Task: estimate the PBEsol on HSE06 geometries result for a pair made of a Be-on-Ga substitution and a Sn-on-Ga substitution in beta-Ga2O3 (charge +1, spin 1/2, on the Ga site with 4 O at a mean 1.84 Å and the Ga site with 6 O at a mean 2.00 Å, about Cs symmetry, nucleus: Ga with 6 O at 1.92 to 2.10 Å, 2.1 Å from the atom with the most spin, mean of 2 alike).
Answer: ⁶⁹Ga quadrupolar coupling constant CQ 16.3 MHz and N↑ − N↓ in the atom's Voronoi cell -0.006 electrons

Q: What does DD-PBE0 on HSE06 geometries give for a pair made of a Fe-on-Ga substitution and a Si-on-Ga substitution in GaN (charge +1, spin 5/2, about C1 symmetry, nucleus: Ga with 4 N at 1.93 to 2.01 Å, 3.15 Å from the atom with the most spin)?
A: The ⁶⁹Ga quadrupolar coupling constant CQ is 15.0 MHz and the N↑ − N↓ in the atom's Voronoi cell is 0.011 electrons.